DFT results

Within PET-OMAD-S (machine-learned potential), Mg6SiCTe2 (space group Fm-3m, No. 225) (remark: doubtful: the cell and its end members may not have kept one structure) is found to have an alloy formation enthalpy from the Pm-3m parent compounds Mg3CTe and Mg3SiTe of -26.11 meV/atom.
a Ga4Se3Te3(010) slab (space group Cm, No. 8) (film 8.1 angstroms in thickness) was studied in r²SCAN+rVV10, where its valence band maximum below the vacuum level equals 5.73 eV.
an YMoN3(110) slab (space group P21/m, No. 11) (film 6.0 angstroms in thickness) was studied in LDA, where its electron affinity (EA) equals 4.30 eV.
Within r²SCAN+SOC, a ScPt2In(110) slab (space group Fm-3m, No. 225) (film 4.6 angstroms in thickness) is found to have a work function Φ of 4.04 eV.
Within r2SCAN, a Pt4Ni(110) slab (space group I4/m, No. 87) (film 8.6 angstroms in thickness) is found to have a near-Fermi-level density of states (DOS, window half-width ≈ 0.2 eV) of 1.378 states/eV per atom, a spin polarization near E_F of -23.01 % and a largest on-site spin moment of 1.043 μ_B.
Within r2SCAN, a tungsten substitutional on niobium (W(Nb)) in Nb4BSi (space group P4/mcc, No. 124) (substituted fraction x = 1/16) (remark: doubtful: the cells may differ in a second way, such as a distortion that only some of them made, so their differences needn't come from the stated change) is found to have a near-Fermi-level density of states (DOS, window half-width ≈ 0.4 eV) of 0.461 states/eV per atom.
Ba2HfZrF12 (space group C222, No. 21) was studied in vdW-DF-cx (remark: doubtful: it relaxed to a cell whose proportions differ from the given one's by over 8%), where its hole effective mass (harmonic mean over directions) equals 3.663 m_e and its alloy formation enthalpy from the Cmme parent compounds BaZrF6 and BaHfF6 equals 0.093 meV/atom.
a RbKAg2Te2(11-20) slab (space group P-3m1, No. 164) (film 9.5 angstroms in thickness) was studied in HSE06, where its electron affinity (EA) equals 2.56 eV.